First-principles data

When trigonal Zr$_{3}$Co$_{2}$In$_{3}$ [No. 157] is calculated with r2SCAN, the DOS within ~0.4 eV of E$_{F}$ is 0.552 states/eV per atom.
When Pd substituting for Ga in beta-GaSe [P63/mmc] (1 in 16) is calculated with LDA (remark: doubtful: it includes the strain energy of another functional's geometry), the substitution energy E$_{sub}$ is 1.7 eV.
When an iron-on-cobalt substitution in cubic TiIrCo$_{4}$ [No. 216] (1 in 16) is calculated with PBEsol+DMFT, the maximum long-time d-shell magnetic moment in the paramagnetic phase is 1.838 Bohr magnetons and the instantaneous d-shell moment (maximum over sites) is 2.364 Bohr magnetons.
When a sheet of PdTa2Te6 [C2/m] (2 layers) is calculated with rVV10, the E$_{vac}$ − E$_{F}$ is 4.8 eV.